DFT results

## 3C-SiC (F-43m) with Tl on 3.12% of the C sites (1.5×10²¹ cm⁻³), periodic array of neutral dopants, at the undoped r2SCAN lattice, no spin-orbit coupling
LAK on r2SCAN geometries results
remark: not checked against measurements
calculated centroid of the minority-spin Tl p-derived in-gap level, measured from the valence band maximum: 2.04 eV
calculated lower edge of the minority-spin Tl p in-gap level relative to the valence band maximum: 1.67 eV
calculated upper edge of the minority-spin thallium p level in the band gap above the valence-band maximum: 2.35 eV
occupation of the in-gap Tl p level in the minority-spin channel: 65 %
share on Tl of the minority-spin Tl p level in the gap: 31 %